First-principles data

amorphous HfO2 with 6.7 OH per 100 Å² of surface, reaction O-H* + ZrCl4 → O-ZrCl3* + HCl at a full inhibitor layer of butanethiol (bound by BuSH + OH* → C4H9S* + H2O; 3.3 per nm²), less one molecule per cell,, cell footprint 1.19 nm²
functional: optB88-vdW//r2SCAN+rVV10
remark: not checked against measurements; one patch of a glass that a learned potential made
energy of the adsorbed products relative to the separated reactants: -0.83 eV

amorphous SiO2 with 4.1 OH per 100 Å² of surface, reaction O-H* + Co(iPr-amd)2 → O-Co(iPr-amd)* + HiPr-amd (Co(iPr-amd)2 = bis(N,N'-diisopropylacetamidinato)cobalt), 1.45 nm² slab cell, gas phase at 10 Pa
functional: transition-state theory on optB88-vdW//r2SCAN+rVV10
remark: r2SCAN+rVV10 missed its lab check on sticking probabilities; from a constrained structure, not a true saddle; one patch of a glass that a learned potential made; the slab has a lower form; with estimated vibrations
Arrhenius activation energy of the reaction from the adsorbed state at 250 °C: 0.62 eV
lg(k/s⁻¹) for the reaction starting from the adsorbed state, 250 °C: 3.3
base-10 logarithm of the reactive sticking coefficient, 250 °C: -0.8

clean (111) facet of Cu, reaction Hf(MeCp)2Me2 → Hf(MeCp)Me2* + MeCp* (Hf(MeCp)2Me2 = dimethylbis(methylcyclopentadienyl)hafnium), 1.48 nm² slab cell, gas phase at 10 Pa
functional: transition-state theory on optB88-vdW//r2SCAN+rVV10
remark: r2SCAN+rVV10 missed its lab check on sticking probabilities; the saddle may be that of another motion; with estimated vibrations
lg(k/s⁻¹) for the reaction starting from the adsorbed state, 250 °C: -3.4

clean (110) facet of W, reaction WOCl4 → WOCl3* + Cl* at a full inhibitor layer of (dimethylamino)trimethylsilane (bound by SiMe3(NMe2) → SiC5H14N* + ½ H2; 2.0 per nm²), 1.48 nm² slab cell, gas phase at 10 Pa
functional: transition-state theory on rev-vdW-DF2//r2SCAN+rVV10
remark: not checked against measurements; from a constrained structure, not a true saddle; may include the layer's own decomposition; other bonds change too; with estimated vibrations
common logarithm of the net per-site reaction rate in s⁻¹ at 250 °C, competition from other reactions ignored: 4.1
common logarithm of the net per-site reaction rate in s⁻¹ at 400 °C, competition from other reactions ignored: 4.0
common logarithm of the net per-site reaction rate in s⁻¹ at 550 °C, competition from other reactions ignored: 4.0

TiN(111), with a full layer of O in the places of the next N, and H on one O in three, reaction Ru(PhEt)(Et-chd) → C16H21Ru* + H* (by C-H scission; Ru(PhEt)(Et-chd) = (1-ethyl-1,4-cyclohexadiene)(ethylbenzene)ruthenium), 0.93 nm² cell, gas at 10 Pa
functional: transition-state theory on optB88-vdW//r2SCAN+rVV10
remark: r2SCAN+rVV10 missed its lab check on sticking probabilities; crowded by its periodic images; the product can fall back, so it assumes a further step that takes 1 s; with estimated vibrations
common logarithm of the net per-site reaction rate in s⁻¹ at 150 °C, competition from other reactions ignored: -31.9
common logarithm of the net per-site reaction rate in s⁻¹ at 250 °C, competition from other reactions ignored: -26.6
common logarithm of the net per-site reaction rate in s⁻¹ at 350 °C, competition from other reactions ignored: -24.9
common logarithm of the net per-site reaction rate in s⁻¹ at 450 °C, competition from other reactions ignored: -23.8

amorphous Si3N4 with 4.3 NH2 and 4.3 NH per nm², HfCl4 adsorbed on a full inhibitor layer of pinacolborane (bound by HBpin + H* → BC6H12O2* + H2; 1.7 per nm²), 1.16 nm² cell
functional: rev-vdW-DF2//r2SCAN+rVV10
remark: not checked against measurements; one patch of a glass that a learned potential made; the slab has a lower form
adsorption energy for molecular (undissociated) adsorption, negative if favorable: -1.31 eV

clean (0001) facet of Ru, reaction Ru(EtCp)2 → C14H17Ru* + H* (by C-H scission; Ru(EtCp)2 = bis(ethylcyclopentadienyl)ruthenium) at a full inhibitor layer of (dimethylamino)dimethyl(3,3,3-trifluoropropyl)silane (bound by SiMe2(C2H4CF3)(NMe2) → SiC7H15NF3* + ½ H2; 1.9 per nm²), less one molecule per cell,, cell footprint 1.57 nm²
functional: optB88-vdW//r2SCAN+rVV10
remark: not checked against measurements
energy of the adsorbed products relative to the separated reactants: -1.26 eV

bare Mo(110), reaction MoF6 → MoF5* + F* at a full inhibitor layer of 3-hexyne (bound by hexyne → C6H9* + ½ H2; 3.3 per nm²), 1.54 nm² cell
functional: optB88-vdW//r2SCAN+rVV10
remark: not checked against measurements; the top may be a constrained point on the way into the layer
ΔETS = ETS(with inhibitor) − ETS(without inhibitor), best site on each surface: 2.23 eV

amorphous Al2O3 with 7.2 OH per 100 Å² of surface, H2 adsorbed on a full inhibitor layer of butyltrihydroxysilane (bound by Si(nBu)(OH)3 + OH* → SiC4H11O3* + H2O; 3.6 per nm²), cell footprint 1.11 nm²
functional: transition-state theory on optB88-vdW//r2SCAN+rVV10
remark: r2SCAN+rVV10 missed its lab check on layers' densities and losses; one patch of a glass that a learned potential made; the slab has a lower form
log10 k_des (k_des in s⁻¹) for desorption of the intact molecule at 150 °C: 12.7
log10 k_des (k_des in s⁻¹) for desorption of the intact molecule at 250 °C: 12.6
log10 k_des (k_des in s⁻¹) for desorption of the intact molecule at 350 °C: 12.5
log10 k_des (k_des in s⁻¹) for desorption of the intact molecule at 450 °C: 12.4